DFT results

Task: estimate the GGA-PBE result for monoclinic IrPt3Ge2Si2 (space group No. 6) (+3% isotropic strain within the (001) plane).
Answer: theoretical band gap 0.0 eV